Simulation summary

- NiAl3 [Pmmm], neutral Al vacancy (next to 10 Al and 2 Ni), 32-atom cell, Ni-rich: AM05 (remark: doubtful: it includes the strain energy of another functional's geometry) defect formation enthalpy ΔHf 0.21 eV
- monoclinic Sc3AsTe [#11], (100) surface, 12.8-Å-thick slab: DFT (PBEsol) specific surface energy 1.02 J/m^2
- tetragonal In5RuLa [#123], neutral La vacancy (V_La), 28 atoms/cell: DFT (PBEsol) DOS within ~0.4 eV of EF 0.549 states/eV per atom
- hexagonal CuRu [#187], (11-20) surface, 7.8-Å-thick slab: MACE-MPA-0 (machine-learned potential) specific surface energy 1.96 J/m^2
- monoclinic Ni2PtFe4Mn [#8], (010) surface, 5.4-Å-thick slab: HSE06 hybrid DFT work function φ 3.95 eV
- orthorhombic barium hexafluorohafnate (BaHfF6) [#67]: DFT (PBEsol) (remark: doubtful: two programs disagree under PBEsol) calculated band gap 7.21 eV
- MoPt3Ni3 [P63/m], neutral Mo vacancy, 28-atom cell, from the pure elements: r2SCAN meta-GGA defect formation enthalpy ΔHf 2.22 eV
- monoclinic ordered Hg0.75Cd0.25S0.5Te0.5 [#8]: DFT (PBEsol) mean atomic volume 29.8 Å³/atom
- ScRhGaAl4 [P4/mmm], neutral Rh vacancy, 28-atom cell: HSE06 hybrid DFT DOS within ~0.4 eV of EF 0.273 states/eV per atom
- AgCu5Zn4 [P4/mmm], (101) surface, 5.7 Å film: r2SCAN meta-GGA specific surface energy 1.51 J/m^2
- Ba2ZnSi3 [Fmmm], Al substituting for Zn, 1 in 4: r²SCAN-L DOS within ~0.4 eV of EF 0.420 states/eV per atom
- ZrAg2 [I4/mmm]: r²SCAN+SOC formation energy per atom -0.05 eV per atom
- monoclinic WSnS3Se [#12]: BEEF-vdW DOS within ~0.4 eV of EF 0.448 states/eV per atom
- gamma′-trinickel aluminide [#221], (311) surface, 4.2-Å-thick slab: MACE-MPA-0 (machine-learned potential) specific surface energy 2.36 J/m^2
- TiCo6Sn6 [P6/mmm]: PBEsol+DMFT largest local d moment surviving at long times in the paramagnet 0.583 μB, max. instantaneous d moment 1.736 μB, quasiparticle mass enhancement 1.526
- tetragonal NiIrCaP2 [#119], P-site Te (Te_P), 1 out of 10: PET-OMAD-S (machine-learned potential) energy of substitution 1.44 eV
- monoclinic Fe2Y3Ge7 [#10], neutral Fe vacancy (V_Fe), 24-atom cell, chemical potentials of the pure elements: SevenNet-l3i5 (machine-learned potential) defect formation enthalpy ΔHf 0.45 eV
- CoGa2S4 [I-4], In substituting for Co, 12.5% In: r2SCAN meta-GGA lattice constant a 5.308 angstrom, unit cell dimension c 10.39 angstrom, average distance from the dopant site to its 4 nearest neighbors 2.469 angstrom, relative change in mean atomic volume 1.138 %
- rhombohedral B2PSb [#160], Sb-site Ge (Ge_Sb), 1 out of 7: r2SCAN meta-GGA lattice constant a 3.431 angstrom, unit cell dimension c 17.05 angstrom, average distance from the dopant site to its 4 nearest neighbors 2.077 angstrom, relative change in mean atomic volume -2.372 %
- YScInAl [F-43m]: r²SCAN+SOC DOS within ~0.2 eV of EF 0.429 states/eV per atom
- trigonal RuVBaO6 [#149], (11-20) surface, 7.7-Å-thick slab: HSE06 hybrid DFT (remark: not the ground state) average nearest-neighbor distance ⟨dNN⟩ 1.877 angstrom, film thickness (nucleus to nucleus) 8.025 angstrom, min. internuclear distance 1.618 angstrom
- tungsten (W), Na on a lattice site (Na_W), 1 out of 32: HSE06 hybrid DFT energy of substitution 4.35 eV
- 2H-tin disulfide, free-standing 2D crystal, 3L: HSE06@PBE calculated band gap 2.38 eV; vs measured: SnS2 (P-3m1): band gap 2.27 eV (monolayer)
- monoclinic ordered In0.2Ga0.2Al0.6As [#8], neutral Cu in an interstitial position (Cu_i), 30-atom cell, chemical potentials of the pure elements: r²SCAN+rVV10 (remark: doubtful: it includes the strain energy of another functional's geometry) defect formation enthalpy ΔHf 2.22 eV